DFT results

* SnAl2MgO6 (P-3m1): PBE+D3(BJ) atomic volume 11.3 Å³ per atom
* ZnMgNI (R3m), under 12 GPa pressure: DFT-PBE atomic volume 15.3 Å³ per atom